BaBrF5Pb2 (P4/nmm) was studied in r²SCAN, where its mean on site force constant (Ba) equals 87 N/m, its mean on site force constant (Pb) equals 120 N/m, its mean on site force constant (Br) equals 24 N/m and its mean on site force constant (F) equals 68 N/m.

lithium hexafluorotitanate (P42/mnm) was studied in r²SCAN, where its mean on site force constant (Li) equals 48 N/m, its mean on site force constant (Ti) equals 507 N/m and its mean on site force constant (F) equals 133 N/m.

iron palladium oxide (Fe2PdO5) (C2/c) was studied in r2SCAN+U, where its mean on site force constant (Fe) equals 248 N/m, its mean on site force constant (Pd) equals 569 N/m and its mean on site force constant (O) equals 221 N/m.

Within r²SCAN, Ba2O2RuSe2 (C2/m) is found to have a mean on site force constant (Ba) of 95 N/m, a mean on site force constant (Ru) of 265 N/m, a mean on site force constant (O) of 153 N/m and a mean on site force constant (Se) of 87 N/m.

Mo2C (P-3m1) was studied in r²SCAN, where its mean on site force constant (Mo) equals 248 N/m and its mean on site force constant (C) equals 251 N/m.

Within r2SCAN+rVV10, chalcostibite copper antimony disulfide is found to have a mean on site force constant (Cu) of 69 N/m, a mean on site force constant (Sb) of 121 N/m and a mean on site force constant (S) of 124 N/m.

Within r²SCAN, cesium chromate (Pnma) is found to have a mean on site force constant (Cs) of 34 N/m, a mean on site force constant (Cr) of 1010 N/m and a mean on site force constant (O) of 249 N/m.

Within r2SCAN+rVV10, C4H14O6P2Sn (P21/c) is found to have a mean on site force constant (Sn) of 326 N/m, a mean on site force constant (H) of 216 N/m, a mean on site force constant (C) of 769 N/m, a mean on site force constant (P) of 980 N/m and a mean on site force constant (O) of 369 N/m.

strontium gold oxide (SrAu2O4) (I41/a) was studied in r²SCAN, where its mean on site force constant (Sr) equals 102 N/m, its mean on site force constant (Au) equals 469 N/m and its mean on site force constant (O) equals 219 N/m.

Within r2SCAN+rVV10, potassium hexachlorotellurate (P21/c) is found to have a mean on site force constant (K) of 25 N/m, a mean on site force constant (Te) of 221 N/m and a mean on site force constant (Cl) of 54 N/m.

BaAl2Si2O8 (P21/c) was studied in r²SCAN, where its mean on site force constant (Ba) equals 88 N/m, its mean on site force constant (Al) equals 476 N/m, its mean on site force constant (Si) equals 769 N/m and its mean on site force constant (O) equals 341 N/m.

Within r²SCAN, Na2PtO2 (Immm) is found to have a mean on site force constant (Na) of 64 N/m, a mean on site force constant (Pt) of 376 N/m and a mean on site force constant (O) of 205 N/m.

Within r2SCAN+U, titanium vanadium oxide (TiV2O4) (Fd-3m) is found to have a mean on site force constant (Ti) of 470 N/m, a mean on site force constant (V) of 228 N/m and a mean on site force constant (O) of 200 N/m.

Within r2SCAN+U, lithium uranium oxide (Li7UO6) (R3) is found to have a mean on site force constant (Li) of 82 N/m, a mean on site force constant (U) of 537 N/m and a mean on site force constant (O) of 159 N/m.

ErFNaO4P (C2/m) was studied in r²SCAN, where its mean on site force constant (Na) equals 38 N/m, its mean on site force constant (Er) equals 263 N/m, its mean on site force constant (P) equals 1042 N/m, its mean on site force constant (O) equals 343 N/m and its mean on site force constant (F) equals 109 N/m.

Sr-celsian (strontium aluminosilicate) (C2/c) was studied in r²SCAN, where its mean on site force constant (Sr) equals 88 N/m, its mean on site force constant (Al) equals 484 N/m, its mean on site force constant (Si) equals 776 N/m and its mean on site force constant (O) equals 348 N/m.